Ta3Nb4Rh(110) [#123], 4.6 Å film / DFT-HSE06 (remark: doubtful) / electronic density of states near the Fermi level (within about 0.2 eV) 1.004 states/eV per atom
Ni6Cu3Sn2Sb(10-10) [#164], 10.8 Å film / DFT-HSE06 / electronic density of states near the Fermi level (within about 0.2 eV) 0.411 states/eV per atom
cadmium(II) telluride(001) [#62], 7.7 Å film / TPSS (remark: doubtful: the cells may differ in a second way, such as a distortion that only some of them made, so their differences needn't come from the stated change) / VBM depth below vacuum 5.5 eV; vs measured: CdTe (F-43m): ionisation energy 5.8 eV
Fe3In [P63/mmc], (10-10) surface, 9.3 Å film / WC / net magnetic moment μ 1.8 μB/atom
Ag4Al3(100) [#71], 6.1 Å film / DFT-HSE06 / theoretical band gap E_g 0.0 eV
MoRh2 [#62] / r²SCAN+D3(BJ) / atomic volume 14 Å^3/atom
Co3AgCu2 [#6] / DFT-PBEsol / K_0 177 GPa
Co2Ni3Cu2 [#107], neutral Co-site vacancy (next to 4 Co and 8 Ni), 35-atom cell, from the pure elements / PET-OMat-S (machine-learned potential) / formation energy E_f 1.6 eV
Mg6ZnGa [Amm2], Cd substituting for Ga, 1 in 8 / HISS / electronic density of states near the Fermi level (within about 0.4 eV) 0.311 states/eV per atom
CaCu2O3 [#59], La dopant on a Ca site, 1 in 8 / DFT-PBEsol / energy of substitution -1.4 eV
Mg2IrAl3 [#166], neutral Ir-site vacancy, 24-atom cell / DFT-r2SCAN / average outward displacement of the defect's nearest neighbors -0.038 Å / maximum host-atom displacement Δr_max 0.068 Å
SrCaRu2O6 [#38], H dopant on an O site (site 2 of 4), 1 in 18 / DFT-PBEsol / energy of substitution 2.9 eV
TiVCoAl(110) [#216], 10.5 Å film / DFT-r2SCAN / nearest-neighbor distance averaged over all atoms 2.516 Å / distance between the top and bottom atomic planes of the slab 8.761 Å / minimum distance between any two atoms 2.405 Å
Nb2Ni2GeSi [#99], neutral Si-on-Ge antisite, 24-atom cell, from the pure elements / DFT-PBEsol / formation energy E_f -0.7 eV
La8P3NS3 [R-3m], Te substituting for P, 1 in 6 / DFT-PBEsol / energy of substitution 0.4 eV
Sc3AlN2 [#194], neutral N-site vacancy, 48-atom cell, from the pure elements / PET-OMat-S (machine-learned potential) / formation energy E_f 4.6 eV
niobium(IV) telluride [#187], freestanding sheet, 2 layers / r²SCAN+D3(BJ) / cleavage energy 0.5 J/m2
Ta4Pt5 [#139] / PET-OMat-S (machine-learned potential) / atomic volume 17 Å^3/atom
Hf2Pt2Se5Te3 [#6], neutral Pt-site vacancy (next to 3 Se and 3 Te), 24-atom cell, from the pure elements / SevenNet-l3i5 (machine-learned potential) (remark: doubtful: it includes the strain energy of another functional's geometry) / formation energy E_f 2.1 eV
SrMnF6(11-20) [#166], 3.6 Å film / DFT-PBEsol / net magnetic moment μ 0.4 μB/atom
beta-magnesium molybdate, Au dopant on a Mg site (site 2 of 2), 1 in 4 / DFT-r2SCAN / net magnetic moment of the simulation cell (spin only) 1 μB / maximum local spin moment 0.525 μB
2H-tantalum(IV) selenide [#194], O dopant on a Se site, 1 in 16 / rVV10 / energy of substitution -2.3 eV
CaAgZnSi2 [#119] / vdW-DF3-opt2 / electronic density of states near the Fermi level (within about 0.4 eV) 0.204 states/eV per atom
Na4SiCN4 [#12] / DFT-PBEsol / C–neighbour distance averaged over the 2 closest atoms 1.246 Å / Si–neighbour distance averaged over the 2 closest atoms 1.606 Å